Crystal	Symmetry	Case	Theory	Result
tetragonal BiSc7O4S8	No. 107	-	r²SCAN	unit cell dimension a 5.212 Å; lattice constant c 26.30 Å; crystallographic density Dx 3.923 g/cm^3; ⟨dNN⟩ 2.310 Å
trigonal Mn3HgSe3Te	No. 156	non-spin-polarized	GGA-PBEsol	average volume per atom 21 Å^3/atom